Pb3Si11 (space group No. 119) by SOGGA -> DOS within ~0.4 eV of EF 0.141 states/eV per atom
HfTa2W3C6 (space group No. 123) by optPBE-vdW -> DOS within ~0.4 eV of EF 0.409 states/eV per atom
TiV2Co6Sn3 (space group Immm) by DFT (LDA) -> DOS within ~0.4 eV of EF 1.143 states/eV per atom, spin polarisation of the electronic states near the Fermi level 2.64 %, highest spin moment of any atom 0.894 Bohr magnetons
NbWAl (space group Imma) by DFT-r2SCAN -> DOS within ~0.4 eV of EF 0.608 states/eV per atom, maximum zone-centre vibrational frequency of the computational cell 524.8 cm⁻¹
MgAl (space group No. 47) by DFT-HSE06 -> DOS within ~0.4 eV of EF 0.336 states/eV per atom
V3GaN (space group No. 63) by optPBE-vdW -> DOS within ~0.4 eV of EF 0.823 states/eV per atom
Pd3Au3Cu3In2Sn (space group P-1) by DFT-HSE06 -> DOS within ~0.4 eV of EF 0.303 states/eV per atom, mixing energy relative to PdAuCuIn and PdAuCuSn in the Pmmm structure 0.396 meV/atom
V8MoWAl2 (space group No. 139) by WC -> DOS within ~0.4 eV of EF 0.985 states/eV per atom
Pb2Si2CGe3 (space group Cm) by DFT (LDA) -> DOS within ~0.4 eV of EF 0.164 states/eV per atom
AlB2-type ScZn2 by DFT-PBEsol -> DOS within ~0.4 eV of EF 0.685 states/eV per atom, Voigt–Reuss–Hill shear modulus 57.68 GPa, VRH Young's modulus 141.8 GPa, maximum zone-centre vibrational frequency of the computational cell 253.3 cm⁻¹, ν_VRH 0.229, vL (polycrystal) 5.303 km s⁻¹
Y2ScPt6Pd3 (space group No. 12), ε_biax = -1.5% in the (010) plane by DFT-HSE06 -> DOS within ~0.4 eV of EF 0.500 states/eV per atom, total energy per atom referenced to zero strain 7.778 meV/atom, mean in-plane normal stress in the tension-positive convention -4.965 GPa
Sr2Ni4SiGe3 (space group No. 38) by HSE03 -> DOS within ~0.4 eV of EF 0.470 states/eV per atom, mixing energy relative to SrNi2Si2 and SrNi2Ge2 in the I4/mmm structure -2.210 meV/atom
FePd2Pt (space group No. 69) by DFT-PBEsol -> DOS within ~0.4 eV of EF 1.024 states/eV per atom, spin polarisation of the electronic states near the Fermi level -26.67 %, maximum zone-centre vibrational frequency of the computational cell 232.5 cm⁻¹, highest spin moment of any atom 3.239 Bohr magnetons
CdAlSbO (space group Cm) by PBEsol+D3(BJ) -> DOS within ~0.4 eV of EF 0.168 states/eV per atom
Ti2Cu3Ag (space group P-6m2) by MS1 -> DOS within ~0.4 eV of EF 0.678 states/eV per atom, mixing energy relative to TiCu2 and TiAg2 in the P6/mmm structure 31.85 meV/atom
TaNb5S6 (space group No. 162), ε_biax = +2% in the (0001) plane by DFT-r2SCAN -> DOS within ~0.4 eV of EF 0.607 states/eV per atom, mean in-plane normal stress in the tension-positive convention 5.628 GPa